{"compound": "H-covered GaN(000-1)", "system": "reaction H* + H* → H2(g) (recombinative desorption) at two neighbouring top atoms (N-H and N-H), H on three top atoms in four, 1.05 nm² cell", "method": "RPBE//r2SCAN+rVV10", "remark": "not checked against measurements", "reaction energy (to the separated products) [eV]": 4.53}
{"compound": "CH3NC(CH3)NCH2 adsorbed on Al-terminated RuAl(100)", "method": "rev-vdW-DF2", "remark": "this method missed its lab check", "adsorption energy (negative if bound) [eV]": -3.42, "formation energy (against CH4(g), NH3(g) and H2(g)) [eV]": 2.72}
{"compound": "single Pb adatom on a free-standing pristine 1H-WSe2 monolayer", "method": "HSE06+rVV10 on r2SCAN+rVV10 geometries", "remark": "the same calculation in r2SCAN+rVV10 missed its lab check", "binding energy (at its deepest site, against the free atom, positive if bound) [eV]": 0.95, "energy relative to the free atom (at the transition state for passing through) [eV]": 5.14}
{"compound": "single gas-phase pair of neutral V and Sr atoms", "system": "lowest state found, E(AB) − E(A) − E(B)", "method": "scalar-relativistic LDA", "remark": "not checked against measurements", "interaction energy (1.2 Å apart) [eV]": 49.17, "interaction energy (1.3 Å apart) [eV]": 31.46, "interaction energy (1.4 Å apart) [eV]": 19.95, "interaction energy (1.5 Å apart) [eV]": 12.44, "interaction energy (1.6 Å apart) [eV]": 7.606, "interaction energy (1.8 Å apart) [eV]": 2.404}
{"compound": "gaseous SbH2(NCO)", "system": "name: dihydrido(isocyanato)antimony", "method": "ωB97X-D3(BJ)", "Hirshfeld charge on the Sb atom [e]": 0.39, "Hirshfeld charge on each H atom [e]": -0.05, "Hirshfeld charge on the isocyanato ligand [e]": -0.29}
{"compound": "an isolated pair of neutral S and W atoms", "system": "lowest electronic state found, spin-unrestricted", "method": "scalar-relativistic r2SCAN", "expectation value of S² (0.25 Å apart)": 0.00, "expectation value of S² (0.3 Å apart)": 2.01, "expectation value of S² (0.35 Å apart)": 2.01, "expectation value of S² (0.4 Å apart)": 0.00, "expectation value of S² (0.45 Å apart)": 0.00, "expectation value of S² (0.5 Å apart)": 0.00}
{"compound": "gas-phase reaction [MoF5]2 → 2 MoF5", "method": "a collision-limit estimate on r2SCAN-D4//PBE0-D3(BJ)", "remark": "not checked against measurements; a ground state's spin is unsure", "log10 of an upper bound on the high-pressure rate constant in s⁻¹ (200 °C)": 7.4, "log10 of an upper bound on the high-pressure rate constant in s⁻¹ (300 °C)": 9.6, "log10 of an upper bound on the high-pressure rate constant in s⁻¹ (400 °C)": 11.1}
{"compound": "the gas-phase dissociative electron attachment e⁻ + SiF4(NMe3) → SiF4⁻ + NMe3", "method": "PBE0-D3(BJ)//ωB97X-D3(BJ)", "remark": "not checked against measurements", "thermochemical threshold energy at 0 K [eV]": 0.70}
{"compound": "monoclinic P21/c HfO2 co-doped with In (6.25%) and Ta (6.25%) on the cation sublattice", "system": "zero external stress, random alloy modelled by one Hf28In2Ta2O64 SQS", "method": "HSE", "remark": "not checked against measurements", "shortest edge of the pseudocubic cell [Å]": 5.124, "middle edge of the pseudocubic cell [Å]": 5.167, "longest edge of the pseudocubic cell [Å]": 5.304}
{"compound": "the gas-phase dissociative ionization e⁻ + ZnEt2(OMe2) → ZnEt2 + Me2O⁺ + 2 e⁻", "method": "r2SCAN-D4//ωB97X-D3(BJ)", "remark": "not checked against measurements", "thermochemical threshold energy at 0 K [eV]": 9.75}
{"compound": "unsupported 6-cation-layer slab model of the brookite TiO2 (001) surface", "system": "reference cell for hkl: 9.2 × 5.4 × 5.1 Å, adsorbate loading per face: 2 HCl per 50 Å²", "method": "r2SCAN+rVV10", "remark": "not checked against measurements", "effective coordination number in cation layer 1 (counted from the surface, mean of both faces)": 5.1, "effective coordination number in cation layer 2 (counted from the surface, mean of both faces)": 5.7, "effective coordination number in cation layer 3 (counted from the surface, mean of both faces)": 5.7}
{"compound": "the gas-phase dissociation PMe2(iPr) → PMe(iPr) + CH3", "method": "r2SCAN-D4//ωB97X-D3(BJ)", "remark": "not checked against measurements", "bond dissociation energy at 0 K [eV]": 2.85}
{"compound": "wurtzite BeO with Mg on 25% of the cation sites", "system": "stress-free, one quasi-random Be36Mg12O48 cell, single domain", "method": "HSE", "remark": "not checked against measurements", "piezoelectric constant d33 [pm/V]": 5.9, "piezoelectric constant d31 [pm/V]": -2.7, "piezoelectric constant d15 [pm/V]": -1.7, "piezoelectric constant d33,f of a clamped film (along c) [pm/V]": 3.95}
{"compound": "amorphous In-Ga-Zn oxide (In:Ga:Zn = 5:1:3)", "system": "In atom (bonded to 5 O; to 6 O without the defect; 2.45 Å from the defect) at an O vacancy (charge 0; the missing O was bonded to 3 In and 1 Zn; nearest metals Zn at 1.6 Å, In at 2.0 Å, In at 2.2 Å, In at 2.4 Å and In at 3.6 Å)", "method": "HSE06 on r2SCAN geometries", "remark": "such values missed their lab check, which had only other elements; a learned potential made the glass; it may ionize in a larger cell", "quadrupole coupling C_Q of ¹¹⁵In [MHz]": 176}
{"compound": "hydrogen interstitial (H_i) in low-density amorphous InGaZnO4, density 4.75 g/cc", "system": "168-atom supercell, sample 4", "method": "HSE06 (relaxed in HSE06) + transition-state theory with r2SCAN prefactors", "remark": "a learned potential made the glass; the activation energy is too high, to judge by measurements", "log10 of the defect's diffusivity in cm²/s (at 100 °C, Fermi level at the conduction band minimum, with trapping at charge -1)": -19.8, "log10 of the defect's diffusivity in cm²/s (at 200 °C, Fermi level at the conduction band minimum, with trapping at charge -1)": -15.9, "log10 of the defect's diffusivity in cm²/s (at 300 °C, Fermi level at the conduction band minimum, with trapping at charge -1)": -13.4, "log10 of the defect's diffusivity in cm²/s (at 400 °C, Fermi level at the conduction band minimum, with trapping at charge -1)": -11.7}
{"compound": "gas-phase dissociation Mg(OEt)2⁺ → Mg(OEt) + OEt⁺ (rearranged)", "method": "ωB97M-V//ωB97X-D3(BJ)", "remark": "not checked against measurements", "dissociation energy at 0 K [eV]": 1.34}
{"compound": "monoclinic hafnium(IV) oxide", "system": "V_{O}–H_{i}, charge -1, at a 4-fold site of O, C1 symmetry, local vibrational mode: the highest of 3", "method": "PBEsol at r2SCAN's lattice", "harmonic wavenumber [cm-1]": 1417}
{"compound": "one Y atom on free-standing monolayer 1T-HfSe2 with one Se vacancy in the upper face", "method": "r2SCAN+rVV10", "remark": "this method missed its lab check; a site away from the opening is lower", "binding energy (at its deepest site, against the free atom, positive if bound) [eV]": 4.41, "energy relative to bulk Y (at its deepest site) [eV]": -0.08, "energy relative to an adatom on the pristine sheet (at its deepest site) [eV]": -0.23}
{"compound": "Br-loss channel forming CFBr⁻ in DEA to gaseous CFBr2", "method": "ωB97M-V//ωB97X-D3(BJ)", "remark": "not checked against measurements", "thermochemical threshold energy at 0 K [eV]": 0.54}
{"compound": "reaction 4/3 Al(N(CH3)2)3(g) + 1/2 [RhCl(PF3)2]2(g) → RhAl(s) + 1/3 AlCl3(g) + 2 PF3(g) + 4 CH3NCH2(g) + 2 H2(g)", "method": "ωB97M-V with measured sublimation enthalpies and rev-vdW-DF2's formation energy of the solid", "remark": "this method missed its lab check", "reaction enthalpy at 298 K [eV]": 3.06}
{"compound": "reaction GeH3(NiPr2)(g) + e⁻ → GeH2(NiPr2)(g) + H⁻(g)", "method": "ωB97M-V//ωB97X-D3(BJ)", "remark": "not checked against measurements", "thermochemical threshold energy at 0 K [eV]": 2.55}
{"compound": "ZrAs", "space_group": "Fm-3m", "system": "r2SCAN structure", "method": "LAK + Boltzmann transport with a constant mean free path", "remark": "not checked against measurements; the lattice has imaginary phonons at 295 K in one or more functionals", "transverse orbital magnetoresistance Δρ/ρ (averaged over three axes, with field times mean free path at 100 T nm) [%]": 0.41, "transverse orbital magnetoresistance Δρ/ρ (averaged over three axes, with field times mean free path at 1000 T nm) [%]": 12, "longitudinal orbital magnetoresistance Δρ/ρ (averaged over three axes, with field times mean free path at 100 T nm) [%]": 0.13, "longitudinal orbital magnetoresistance Δρ/ρ (averaged over three axes, with field times mean free path at 1000 T nm) [%]": 2.8}
{"compound": "the reaction H2O* + Cl* → HCl* + OH* on Si-terminated tetragonal MoSi2(112)", "method": "harmonic transition-state theory on RPBE//rev-vdW-DF2", "remark": "a lower minimum lies just before the saddle", "log10 of the forward rate constant in s⁻¹ (200 °C, per site at unit coverages)": 9.0, "log10 of the forward rate constant in s⁻¹ (300 °C, per site at unit coverages)": 9.4, "log10 of the forward rate constant in s⁻¹ (400 °C, per site at unit coverages)": 9.8}
{"compound": "a-Al2O3 (7.2 OH/nm²)", "system": "reaction [C2H5O]* + Hf(NMe2)4 → NMe2* + [C2H5O]Hf(NMe2)3 (Hf(NMe2)4 = tetrakis(dimethylamido)hafnium) at a full inhibitor layer of ethanol (bound by EtOH + OH* → C2H5O* + H2O; 5.4 per nm²), supercell area 1.11 nm², p_gas = 10 Pa", "method": "transition-state theory on r2SCAN+rVV10", "remark": "not checked against measurements; from a constrained structure, not a true saddle; in the adsorbed product the ligand only bridges to the surface; one patch of a glass that a learned potential made; the products lie above the transition state; the separated products may be too high; the slab has a lower form; with estimated vibrations", "log10 of the net rate per site in s⁻¹, ignoring competing reactions (150 °C)": -9.8, "log10 of the net rate per site in s⁻¹, ignoring competing reactions (250 °C)": -8.9, "log10 of the net rate per site in s⁻¹, ignoring competing reactions (350 °C)": -8.3}